With PBEsol, for the best-conducting or the mean polarisation, we obtain for hexagonal SnPdMg (P6_3mc) (wavelength: 633, thickness: 10) an energy of the lowest plasmon for the best-conducting or the mean polarisation of 14.08 eV.